Calculated properties

Within rVV10, a neutral magnesium antisite on the zinc site (site 1 of 2) in MgSn₃Zn₂O₆ (space group Cm) (24-atom cell, from the pure elements) is found to have a formation energy of -2.36 eV.
A neutral oxygen vacancy (5-fold site) in Li₂BaMnV₂O₈ (space group P3̄) (42-atom cell, from the pure elements) was studied in DFT (PBEsol), where its formation energy equals 5.08 eV.
A neutral native tellurium interstitial in Ag₃Te (space group C2/m) (32-atom cell, Te-rich) was studied in PET-OMat-S (machine-learned potential) (remark: doubtful: the cell, or its vacuum, may be too small for this result), where its formation energy equals 1.39 eV.
Within DFT (PBEsol), a neutral Ag vacancy (next to 1 O and 1 S) in Ag2In2SO3 (space group Pm) (32-atom cell, from the pure elements) (remark: doubtful: a reported test of magnetic order or of stability may not show what is said of it) is found to have a formation energy of 0.22 eV.
A neutral tellurium vacancy in TiTe (space group P4/nmm) (32-atom cell, Ti-rich) was studied in HSE06+D3(BJ) (remark: doubtful: it includes the strain energy of another functional's geometry), where its formation energy equals 2.19 eV.
Within hybrid DFT (HSE06), a neutral Ge vacancy (site 2 of 4) in RhPd3Ge4 (space group Pm) (32-atom cell, from the pure elements) (remark: doubtful: it includes the strain energy of another functional's geometry) is found to have a formation energy of 1.95 eV.
A neutral oxygen vacancy (2-fold site) in VW₄O₁₂ (space group I4/mmm) (34-atom cell, from the pure elements) was studied in DFT (r2SCAN), where its formation energy equals 4.92 eV.
Within PET-OMat-S (machine-learned potential), a neutral silicon vacancy (site 1 of 5) in Sn₃Si₅C₂Ge₆ (space group P1) (32-atom cell, from the pure elements) is found to have a formation energy of 0.51 eV.
A neutral zirconium vacancy (site 1 of 3) in Zr₃NbAl₁₂ (space group P4mm) (64-atom cell, from the pure elements) was studied in PET-OMat-S (machine-learned potential), where its formation energy equals 2.48 eV.
A neutral O vacancy (next to 4 Mg and 2 Mn) in Mg6CrMnO8 (space group P4/mmm) (32-atom cell, from the pure elements) was studied in DFT (LDA) (remark: doubtful: it includes the strain energy of another functional's geometry), where its formation energy equals 3.04 eV.
A neutral manganese antisite on the chromium site in Mn₂Cr₃AlS₈ (space group R3̄m) (28-atom cell, from the pure elements) was studied in SOGGA11 (remark: doubtful: it includes the strain energy of another functional's geometry), where its formation energy equals 0.43 eV.
Within DFT (PBEsol), a neutral iridium antisite on the cobalt site (site 2 of 2) in IrCo₆Ni (space group P6̄m2) (24-atom cell, from the pure elements) is found to have a formation energy of 0.16 eV.
A neutral selenium vacancy (site 1 of 2) in Pb₆S₂Se₃Te (space group P3̄m1) (48-atom cell, from the pure elements) was studied in DFT (r2SCAN), where its formation energy equals 2.51 eV.
Within PET-OMat-S (machine-learned potential), a neutral antimony vacancy (site 1 of 4) in ordered Ga₀.₂₅Al₀.₇₅Sb (space group P3m1) (32-atom cell, from the pure elements) is found to have a formation energy of 3.12 eV.
A neutral Ir vacancy in Sc4Ir2Pt (space group R-3m) (28-atom cell, from the pure elements) was studied in PET-OMAD-S (machine-learned potential), where its formation energy equals 2.79 eV.
A neutral Br interstitial in Cs2SnHgBr6 (space group R-3) (30-atom cell, from the pure elements) was studied in SOGGA (remark: doubtful: it includes the strain energy of another functional's geometry), where its formation energy equals -0.05 eV.
Neutral hydrogen at an interstitial site in Ba₄SrAu₂O₈ (space group I4/mmm) (60-atom cell, from the pure elements) was studied in r²SCAN+D3(BJ)+SOC (remark: doubtful: it includes the strain energy of another functional's geometry), where its formation energy equals 1.59 eV.
A neutral antimony vacancy in RhZnSb (space group F4̄3m) (24-atom cell, from the pure elements) was studied in optB88-vdW (remark: doubtful: it includes the strain energy of another functional's geometry), where its formation energy equals 2.14 eV.
Neutral oxygen at an interstitial site in ZrPd₉Sb₂ (space group P4/mmm) (24-atom cell, from the pure elements) was studied in MACE-MPA-0 (machine-learned potential), where its formation energy equals -1.01 eV.
Within rev-vdW-DF2, a neutral gold vacancy (site 1 of 4) in Au₇Sb₃ (space group P1̄) (30-atom cell, Au-rich) (remark: doubtful: it includes the strain energy of another functional's geometry) is found to have a formation energy of -0.25 eV.
A neutral chromium vacancy in Nb₂Cr (space group I4/mmm) (27-atom cell, Cr-rich) was studied in MACE-MPA-0 (machine-learned potential), where its formation energy equals 1.93 eV.
A neutral sulfur vacancy (site 1 of 4) in W₂S₂SeTe (space group P3m1) (36-atom cell, from the pure elements) was studied in rVV10, where its formation energy equals 3.64 eV.
A neutral N vacancy in Hf3C2N (space group P-3m1) (54-atom cell, from the pure elements) was studied in DFT (PBEsol), where its formation energy equals 3.23 eV.
A neutral N vacancy (next to 1 In and 5 Y) in YScInN3 (space group P4/nmm) (48-atom cell, from the pure elements) was studied in hybrid DFT (HSE06) (remark: doubtful: it includes the strain energy of another functional's geometry), where its formation energy equals 3.33 eV.
Within DFT (LDA), a neutral Ca-on-Mo antisite (site 1 of 2) in CaMo6Te6 (space group P-6) (26-atom cell, from the pure elements) (remark: doubtful: it includes the strain energy of another functional's geometry) is found to have a formation energy of -0.16 eV.
Within DFT (PBEsol), neutral hydrogen at an interstitial site in Cd₅ZnTe₆ (space group Pm) (24-atom cell, from the pure elements) is found to have a formation energy of 1.61 eV.
Within r²SCAN+rVV10, neutral nitrogen at an interstitial site in Mg₆Pt₅Au (space group P2/m) (24-atom cell, from the pure elements) (remark: doubtful: it includes the strain energy of another functional's geometry) is found to have a formation energy of 1.31 eV.
Within r²SCAN+rVV10, a neutral niobium vacancy in ZrTiNbN₃ (space group I4mm) (30-atom cell, from the pure elements) (remark: doubtful: it includes the strain energy of another functional's geometry) is found to have a formation energy of 0.81 eV.
A neutral zirconium vacancy (next to 3 C and 3 N) in Zr₃NbC₂N₂ (space group P6̄m2) (32-atom cell, from the pure elements) was studied in r²SCAN+D3(BJ), where its formation energy equals 5.90 eV.
A neutral silver vacancy (next to 4 Ag, 5 Hf and 1 Pd) in Hf₂PdAg₃ (space group P4mm) (24-atom cell, from the pure elements) was studied in DFT (PBEsol), where its formation energy equals 1.59 eV.
Within DFT (r2SCAN), a neutral carbon vacancy (site 3 of 6) in Nb₂W₃MoC₆ (space group Pmm2) (48-atom cell, from the pure elements) is found to have a formation energy of 2.01 eV.
A neutral Cu vacancy (next to 8 Cu and 2 W) in WCu4 (space group Pm) (30-atom cell, Cu-rich) was studied in hybrid DFT (HSE06) (remark: doubtful: it includes the strain energy of another functional's geometry), where its formation energy equals 0.03 eV.